Calculated properties

LDA+SOC gives Sr₂FeRuO₆ in Fm3̄m, no. 225 (remark: doubtful: it includes the strain energy of another functional's geometry) a mixing enthalpy with respect to Pm3̄m SrFeO₃ and Pm3̄m SrRuO₃ of 28.58 meV atom⁻¹.